Ge6SiC (space group R3m) was studied in DFT (LDA), where its DOS near E_F (about ±0.4 eV) equals 0.100 states/eV per atom.
A neutral S-on-P antisite in Sc4Sb2PS (space group P2/m) (32-atom cell) was studied in r²SCAN+SOC, where its DOS near E_F (about ±0.4 eV) equals 0.372 states/eV per atom.
Sc3Pd2In4 (space group No. 143) was studied in DFT (r2SCAN), where its DOS near E_F (about ±0.4 eV) equals 0.388 states/eV per atom.
Within DFT-PBEsol, CrWTiHf2N5 (space group No. 44) is found to have a DOS near E_F (about ±0.4 eV) of 0.403 states/eV per atom, a spin polarization near the Fermi level of -7.19 % and a largest atomic spin magnetic moment of 2.029 μ_B.
Neutral antisite scandium on the indium sublattice in Sc4Pd2AgIn (space group No. 166) (32-atom cell) was studied in HISS (remark: doubtful: the average over energy may be far from the value at the Fermi level itself, and can even change the other way), where its DOS near E_F (about ±0.4 eV) equals 0.483 states/eV per atom.
A neutral gallium self-interstitial in AgGa7 (space group No. 225) (32-atom cell) was studied in optPBE-vdW, where its DOS near E_F (about ±0.4 eV) equals 0.390 states/eV per atom.
Within hybrid DFT (HSE06), neutral antisite gold on the palladium sublattice in Ca4Pd2Au (space group No. 166) (28-atom cell) is found to have a DOS near E_F (about ±0.4 eV) of 0.418 states/eV per atom.
Within GAM, TiTa5W6 (space group No. 12) is found to have a DOS near E_F (about ±0.4 eV) of 0.894 states/eV per atom.
A neutral zinc vacancy (site 6 of 7) in CaPdZn11 (space group No. 2) (26-atom cell) was studied in hybrid DFT (HSE06), where its DOS near E_F (about ±0.4 eV) equals 0.282 states/eV per atom.
Ga substituting for Sn (site 1 of 2) in SnGe3Si (space group R3m) (1 in 6) was studied in DFT-PBEsol (remark: doubtful: it relaxed to a cell whose proportions differ from the given one's by over 8%), where its DOS near E_F (about ±0.4 eV) equals 0.104 states/eV per atom.
Scandium-site sodium (15-fold site) in Sc5Ge3 (space group No. 193) (1 in 20) was studied in DFT-PBEsol, where its DOS near E_F (about ±0.4 eV) equals 0.678 states/eV per atom.
Zinc-site indium (next to 2 Pt and 1 Zn) in Y2PtZn3 (space group No. 25) (1 in 24) was studied in DFT-PBEsol, where its DOS near E_F (about ±0.4 eV) equals 0.633 states/eV per atom.